Simulation summary

| Crystal | Symmetry | System | Functional | Remark | Result |
|---|---|---|---|---|---|
| methyl-terminated amorphous SiO₂ with residual OH (2.8 Si-CH₃ and 1.4 OH per nm²), a model of SiOCH | - | 1-hexyne adsorbed, 1.45 nm² surface unit cell | optB88-vdW//r2SCAN+rVV10 | not checked against measurements; one patch of a glass that a learned potential made; the slab may have a lower form | molecular adsorption energy, E(surface + molecule) − E(surface) − E(molecule) -0.98 eV |
| fluorine substituting for oxygen in amorphous indium zinc oxide with In:Zn = 5:1 | - | at the oxygen site bound to zinc at 1.87 and 1.91 Å and to indium at 2.03 Å before defect formation | HSE06 (relaxed in HSE06) | a learned potential made the glass; not checked against measurements; one site in one model | energy change on filling the oxygen vacancy from ½F₂ (charge 0 before and +1 after, Fermi level at the conduction band edge, negative if favourable) -4.70 eV; energy change on filling the oxygen vacancy from ½F₂ (charge +2 before and +1 after, Fermi level at the conduction band edge, negative if favourable) -4.39 eV |
| surface decomposition of CH₃N(CH₃)CHCH(CH₃)O* to CH₃N(CH₂)CHCH(CH₃)O* + H* on the Si termination of NiSi₂(111) | - | - | harmonic transition-state theory on r2SCAN+rVV10//rev-vdW-DF2 | the same calculation in rev-vdW-DF2 missed its lab check on barriers; no saddle was found on the path | log10 k_fwd (s⁻¹) at 200 °C 5.4; log10 k_fwd (s⁻¹) at 300 °C 6.8; log10 k_fwd (s⁻¹) at 400 °C 7.8; log10 of the reverse rate constant in s⁻¹ at 300 °C, per site at unit coverages 2.9 |
| amorphous InGaZnO4 of low density (5.53 g/cm³) | - | O atom (neighbours Ga at 1.88 Å (which has 3 O), Ga at 1.89 Å (4 O), In at 2.20 Å (5 O); 2.45 Å from the defect) at an O vacancy (charge +1; the missing O was bonded to 2 In and 2 Ga; nearest metals Ga at 1.9 Å, In at 2.1 Å, Ga at 2.5 Å, In at 2.6 Å and Ga at 3.4 Å) | HSE06 on r2SCAN geometries | a learned potential made the glass; this form is never the stable one in HSE06 | spin-up minus spin-down s-electron count in the atomic PAW sphere 0.005 electrons; p spin population ρp inside the atom's PAW sphere 0.044 electrons |
| aqueous cleavage of the Ge-O bond of Ge(GeH3)3-OH (a cluster model of germanium) by F⁻ | - | plus 3 explicit H2O, etchant conc. 1 M, proceeding associatively | LC-ωPBE-D3(BJ)/SMD//B3LYP-D4 | this method missed its lab check; the change with temperature is unreliable | log₁₀(k_TST/s⁻¹) per bond (80 °C, [etchant] = 1 M) -0.6 |
| amorphous Si₃N₄, surface groups: 4.3 NH₂/nm² + 4.3 NH/nm² | - | reaction N-H* + Ru(chd)(CO)3 → N-Ru(CO)3(chd·H)* (Ru(chd)(CO)3 = tricarbonyl(1,3-cyclohexadiene)ruthenium), 1.16 nm² slab cell, gas phase at 10 Pa | transition-state theory on optB88-vdW//r2SCAN+rVV10 | r2SCAN+rVV10 missed its lab check on sticking probabilities; a lower path may exist; its edge-sharing tetrahedra may be unusually reactive; one patch of a glass that a learned potential made; the slab has a lower form; with estimated vibrations | lg(k/s⁻¹) for the reaction starting from the adsorbed state, 250 °C -8.2 |
| 4H-SiC(0001), with one H on each top Si atom | - | band of the Si-H stretch of SiH bonded to three C (the lower in wavenumber of 2 such; 2 modes per cell) at the reacting site after the step Si-H* + HfCl4 → Si-HfCl3* + HCl, 1.0 nm² cell | PBEsol | the product may have lower forms | intensity-weighted ⟨ν̃_harm⟩ 1892 cm^-1 |
| gas-phase reaction B(OEt)3 + H2O → B(OH)(OEt)2 + EtOH | - | - | ωB97M-V//PBE0-D3(BJ) | not checked against measurements | molar enthalpy of reaction, Δ_rH_m, at 298 K 7.0 kJ mol⁻¹; ΔGr at 298 K and 1 bar -3 kJ mol⁻¹; ΔGr at 500 K and 1 bar -11 kJ mol⁻¹; ΔGr at 700 K and 1 bar -20 kJ mol⁻¹ |
| coincidence interface of Ru(0001) with β-Si3N4(0001) | - | 25:3 coincidence cell, rotation angle 30°, Si₃N₄ strained by 2.6% and 2.6% | r2SCAN | not checked against measurements; an idealized interface | work of separation for cleavage within the Ru, with its interfacial layer left attached 5.14 J/m^2 |
| amorphous Ga-Zn oxide (Ga:Zn = 2:1) | - | O atom (bonded to 3 Ga at 1.83 to 1.91 Å), defect-free, quenched sample 1 | LAK on r2SCAN geometries | such values missed their lab check; a learned potential made the glass | oxygen-17 quadrupolar coupling C_Q 4.72 MHz |
| the reaction AlH(acac)* → Al(acac)* + H* on Cu(111) | - | acac: acetylacetonate | harmonic transition-state theory on RPBE//rev-vdW-DF2 | - | log10 k_fwd (s⁻¹) at 200 °C 13.0; log10 k_fwd (s⁻¹) at 300 °C 13.1; log10 k_fwd (s⁻¹) at 400 °C 13.1; log10 of the reverse rate constant in s⁻¹ at 300 °C, per site at unit coverages 11.8 |
| dissociative electron attachment to gas-phase MnBr(CO) yielding Br⁻ and Mn(CO) | - | - | ωB97M-V//ωB97X-D3(BJ) | not checked against measurements; a ligand is only loosely held, with no true bond | thermochemical threshold Eth(0 K) 0.04 eV |
| the gas-phase reaction Si(NMe2)3(NC4H8) → Si(NMe2)3 + NC4H8 | - | NC4H8: pyrrolidino | PBE0-D3(BJ) | not checked against measurements | bond dissociation enthalpy, ΔH_298 384.8 kJ mol⁻¹; reaction entropy ΔSr (298 K, 1 bar) 212 J/(mol K) |
| the reaction Al(CH3)2F* → Al(CH3)F* + CH3* on Al-terminated RuAl(100) | - | - | optB88-vdW//rev-vdW-DF2 | the same calculation in rev-vdW-DF2 missed its lab check; the saddle has no imaginary mode on a rigid slab | activation energy from the adsorbed reactant 0.67 eV; apparent activation energy relative to the gas-phase reactant -1.26 eV |
| gas-phase reaction MoO2Et2 → MoO2Et + Et | - | - | a collision-limit estimate on r2SCAN-D4//PBE0-D3(BJ) | not checked against measurements | log10 of an upper bound on the high-pressure rate constant in s⁻¹ at 200 °C -8.1; log10 of an upper bound on the high-pressure rate constant in s⁻¹ at 300 °C -3.3; log10 of an upper bound on the high-pressure rate constant in s⁻¹ at 400 °C 0.1 |
| Si(100)-(2×1), with one H on each dimer atom | - | band of the symmetric B-Cl stretch of Cl bonded to B (mixed with the motion of the slab's own bonds; Si-B stretch of B bonded to two Cl and Si; one mode per cell) at the reacting site after the step Si-H* + BCl3 → Si-BCl2* + HCl, 1.2 nm² cell | rev-vdW-DF2 | the product may have lower forms | mean internuclear distance r of the bonds taking part in the stretch 1.758 Å |
| the reaction SiHCl* → SiCl* + H* on Mo/Si-terminated tetragonal MoSi2(110) | - | - | harmonic transition-state theory on r2SCAN+rVV10//rev-vdW-DF2 | the same calculation in rev-vdW-DF2 missed its lab check on barriers; the path may rise further; the barrier may be far too high, as the path may not begin at the reactant's lowest pose; only an estimate, as no saddle converged | log10 k_fwd (s⁻¹) at 200 °C 6.8; log10 k_fwd (s⁻¹) at 300 °C 8.0; log10 k_fwd (s⁻¹) at 400 °C 8.8; log10 of the reverse rate constant in s⁻¹ at 300 °C, per site at unit coverages 8.0 |
| amorphous 2:1:3 indium-gallium-zinc oxide | - | Zn atom (bonded to 4 O; 3.81 Å from the defect) at an O vacancy (charge 0; the missing O was bonded to 1 In, 2 Ga and 1 Zn; nearest metals Ga at 1.5 Å, In at 1.9 Å, Zn at 2.0 Å, Ga at 2.4 Å and In at 3.2 Å) | HSE06 on r2SCAN geometries | such values missed their lab check; a learned potential made the glass; the sign means little, as η is near 1 | ⁶⁷Zn quadrupole coupling constant (C_Q) -14.7 MHz |
| zinc blende GeSi | - | B at an interstitial site | HSE06 | this charge state isn't settled | closest boron–silicon distance, charge state -1 1.98 Å |
| fluorinated monoclinic HfO2(-111), with 18.3 F per nm² | - | one impact of a neutral 25 eV H atom, incident along the normal, on a line that passes 1.14 Å from F 1.0 Å above the top and 1.30 Å from Hf 0.5 Å below the top, slab at 0 K, depths below the host's highest atom, negative above it | r2SCAN molecular dynamics | one trajectory, not a mean | Ek(slab) after 0.1 fs 0.00 eV; Ek(slab) after 1 fs 0.00 eV; Ek(slab) after 2 fs 0.00 eV; Ek(slab) after 2.9 fs 0.00 eV; Ek(slab) after 3.8 fs 0.01 eV; Ek(slab) after 4.8 fs 0.03 eV |
| amorphous 2:1:2 indium-gallium-zinc oxide | - | In atom (with a share of the trapped electrons; neighbours O at 2.02, 2.08, 2.13 and 2.44 Å; nearest metal Zn at 2.72 Å; 2.02 Å from the defect) at an O vacancy (charge 0; the missing O was bonded to 1 In and 3 Zn; nearest metals Zn at 1.5 Å, Zn at 1.6 Å, In at 2.0 Å, Zn at 3.1 Å and Ga at 3.6 Å) | LAK ΔSCF on r2SCAN geometries | not checked against measurements; a learned potential made the glass | In 3d binding energy relative to the average for indium in the defect-free film -0.21 eV |
| surface step CH₂CC(O)CCHCHC* + O* → CHCC(O)CCHCHC* + OH* on the (111) face of iridium | - | - | RPBE//rev-vdW-DF2 | close to its periodic image, so may depend on the cell's size; a much lower path may exist | transition-state energy relative to the separately adsorbed reactants 1.32 eV |
| a-Al₂O₃ with an OH site density of 7.2 sites/nm² | - | reaction AlMe3 → AlMe2* + Me* (AlMe3 = trimethylaluminium) at a full inhibitor layer of bis(dimethylamino)dimethylsilane (bound by SiMe2(NMe2)2 + H* → SiC4H12N* + C2H7N; 1.8 per nm²), 1.11 nm² slab cell, gas phase at 10 Pa | transition-state theory on HSE06-D3(BJ)//r2SCAN+rVV10 | not checked against measurements; from a constrained structure, not a true saddle; one patch of a glass that a learned potential made; the slab has a lower form; the true top may be higher; with estimated vibrations | lg(k/s⁻¹) for the reaction starting from the adsorbed state, 250 °C -1.3 |
| gas-phase reaction BPhCl2 → BCl2 + Ph | - | - | a collision-limit estimate on ωB97M(2)//PBE0-D3(BJ) | not checked against measurements | log10 of an upper bound on the high-pressure rate constant in s⁻¹ at 200 °C -36.2; log10 of an upper bound on the high-pressure rate constant in s⁻¹ at 300 °C -26.5; log10 of an upper bound on the high-pressure rate constant in s⁻¹ at 400 °C -19.6 |
| uncovered (110) face of tantalum | - | surface Ta atom (bonded to 10 Ta, and to O and C of the adsorbate; level with the adsorbate-free surface's top heavy atom) beside reacted acetic acid (split into C2H3O (on Ta) and OH (on Ta)), adsorption density 0.81 nm⁻² | RPBE ΔSCF on r2SCAN+rVV10 geometries | other products may be lower | Ta 4f7/2 core-level binding energy (CLBE, Fermi-level reference, aligned to one measured peak) 22.11 eV; ΔBE(Ta 4f7/2) vs. the substrate peak 0.54 eV |
| bare W(110) | - | reaction HfCl4 → HfCl3* + Cl* at a full inhibitor layer of methanethiol (bound by MeSH → CH3S* + ½ H2; 8.1 per nm²), 1.48 nm² cell | rev-vdW-DF2//r2SCAN+rVV10 | not checked against measurements; a product has no bond to the surface, and might desorb; other bonds change too; the inhibitors move aside, over an unknown barrier | reaction energy with the products still adsorbed, referenced to the separated reactants -0.75 eV |
| the gas-phase protolysis MoF6 + HCl → MoClF5 + HF | - | - | ωB97X-D3(BJ) | - | entropy of activation at 298 K with respect to the free reactants (singlet channel, 1 bar standard state) -135.4 J/(mol K); zero-point energy correction to the activation enthalpy from separated reactants (singlet pathway) 3.2 kJ mol⁻¹ |
| amorphous 2:1:1 indium-gallium-zinc oxide | - | O atom (bonded to 1 In, 1 Ga and 2 Zn; 2.93 Å from the defect) at an O vacancy holding one H (charge +1; as H on metal; the missing O was bonded to 1 Ga and 2 Zn; nearest metals Ga at 1.9 Å, Zn at 2.0 Å, Zn at 2.8 Å, Zn at 3.0 Å and Zn at 3.3 Å) | LAK on r2SCAN geometries | such values missed their lab check; a learned potential made the glass | oxygen-17 quadrupolar coupling C_Q 1.80 MHz |
| surface decomposition of CH₃NH₂* to CH₃NH* + H* on the Si termination of NbSi₂(101̄2) | - | - | harmonic transition-state theory on rev-vdW-DF2 | this method missed its lab check on barriers | log10 of the reverse rate constant in s⁻¹ at 300 °C, per site at unit coverages -1.9; reactive sticking coefficient at 300 °C (log10) -2.1 |
| Nb on W's site beside an adatom of H in free-standing monolayer 2H-WSe2 | - | - | r2SCAN+rVV10 | - | stable charge state at midgap Fermi level 0.00 e |
| gas-phase dissociative electron attachment e⁻ + Ge(OEt) → Ge + OEt⁻ | - | - | r2SCAN-D4//ωB97X-D3(BJ) | not checked against measurements; an atom's spin-orbit lowering may be too small | thermochemical threshold Eth(0 K) 2.09 eV |
| K₄Au₇Ge₂ | R3̄m | crystal structure from r2SCAN | r2SCAN | - | ρ₀λ product along a (constant mean free path approximation) 55.4 ×10⁻¹⁶ Ω m²; product of bulk resistivity and electron mean free path for current along c, with constant mean free path 29.0 ×10⁻¹⁶ Ω m²; resistivity-mean free path product ρλ in the constant-λ approximation (from the orientationally averaged conductivity) 42.5 ×10⁻¹⁶ Ω m² |